compound  symmetry  system  measured  method  theoretical electronic band gap [eV]
B20 CoSi  P213  -  -  B3LYP  0.53
Mo3PtB4  Pmmm  -  -  WC  0.00
Pt2Zn4InSi  P-6m2  -  -  WC  0.00
Fe7Rh3PdNi3  P4mm  -  -  HISS  0.00
Si2ZrGeO8  I-42m  -  -  revTPSS  3.58
CaTiF6  Fm-3m  -  -  HSE  6.99
Ni2MnSb  Pm-3m  -  -  GGA-PBEsol  0.00
Mg2Pt9Ru  P4/mmm  -  -  GGA-PBEsol  0.00
TaNb6WC4  P3m1  -1% biaxial strain in the (0001) plane  -  HSE  0.00
HfV2N  P4/nmm  -  -  vdW-DF-cx  0.00
MgCd5Se6  R3  -  -  DFT-LDA  0.79
cubic CdS  F-43m  +3% uniaxial strain along [110]  unstrained CdS (sphalerite, F-43m): band gap 2.42 eV (298 K)  PBE0  2.54
YSb2  P4/nmm  on the lattice of USb2  -  HSEsol  0.00
Nb2AlW12  I4/m  +4.5% shear strain between [110] and [001]  -  GGA-PBEsol  0.00
Sn4NO  I41md  -  -  HSE  0.00
MnFe8Ni3  Pmmm  at 10 GPa  -  r²SCAN  0.00
Mo2ReSnS8  Pmm2  Pmm2 order with 0% unlike pairs  -  rVV10  0.00
Sn3Ge  I-42d  on the lattice of Sn3Pb  -  HSE  0.00
Hf3Zr2MnGaSb2  Amm2  spins alternating (100) planes  -  GGA-PBEsol  0.00
CdSiSbAs  I212121  -  -  revM06  1.97
InAl3N3Sb  Cm  -  -  HISS  0.00
BaFeCoP2  F222  -  -  HSE  0.00
Li7NbO6  R3  -  -  PBE0  6.14
C4HClN2S2  P2_1/c  at 0.5 GPa  -  DFT-LDA  1.31